First-principles data

Formula & Case & Functional & Remark & log10(k/s⁻¹) from the adsorbed state at 800 °C & log10(k/s⁻¹) from the adsorbed state at 1000 °C \\
\hline
Si(001)-(2×1):Br surface, apart from the reacting sites & reaction SiH2Cl2(g) → SiHCl2* + H* (dissociative adsorption) at the two atoms of one dimer (bare Si and bare Si), 2.36 nm² surface cell & transition-state theory on rev-vdW-DF2//r2SCAN+rVV10 & r2SCAN+rVV10 missed its lab check on barriers & 10.3 & 10.6 \\